First-principles data

Formula & Symmetry & Case & Theory & Remark & Surface formation energy [J m⁻²] \\
\hline
cubic AlNiDy$_{4}$ & F$\bar{4}$3m, No. 216 & (511) surface, without spin polarization & r²SCAN & - & 1.2 \\
ScTaN2 & P63/mmc & (10-11) surface & r²SCAN & - & 2.7 \\
monoclinic fluoranil & P2$_{1}$/c, No. 14 & (20$\bar{1}$) surface & r2SCAN+rVV10 & - & 0.1 \\
half-Heusler RhTiSb & - & (100) surface & r²SCAN & - & 1.8 \\
tetragonal Co$_{9}$Si$_{4}$B$_{2}$ & I$\bar{4}$2m, No. 121 & (110) surface & r²SCAN & - & 2.4 \\
tetragonal ZnSiBi$_{2}$ & I$\bar{4}$2d, No. 122 & (211) surface & r2SCAN+rVV10 & - & 0.6 \\
tetragonal Al$_{8}$Fe$_{4}$Tb & I4/mmm, No. 139 & (101) surface & r²SCAN & - & 1.9 \\
orthorhombic MnZnCdTe$_{3}$ & Imm2, No. 44 & (116) surface & r²SCAN & - & 0.3 \\
Au2GaAlS4 & I-4 & (101) surface & r²SCAN & - & 0.1 \\
tetragonal SrLi$_{2}$SiSe$_{4}$ & I$\bar{4}$2m, No. 121 & (101) surface & r2SCAN+rVV10 & - & 0.6 \\
orthorhombic AlCuTa & Amm2, No. 38 & (010) surface & r²SCAN & - & 2.3 \\
triclinic HI$_{3}$ & P$\bar{1}$, No. 2 & (110) surface & r2SCAN+rVV10 & perhaps lowered by a distortion & 0.2 \\
hexagonal AlZr$_{4}$C$_{3}$ & P6$_{3}$/mmc, No. 194 & (0001) surface & r²SCAN & - & 1.9 \\
tetragonal Ga$_{2}$MgPbN$_{4}$ & I$\bar{4}$2m, No. 121 & (213) surface & r²SCAN & may be polar & 1.7 \\
orthorhombic Ni$_{2}$La$_{2}$Ge & Immm, No. 71 & (001) surface, without spin polarization & r²SCAN & - & 0.9 \\
tetragonal GaNiTa$_{4}$ & P4/nbm, No. 125 & (110) surface, without spin polarization & r²SCAN & - & 2.9 \\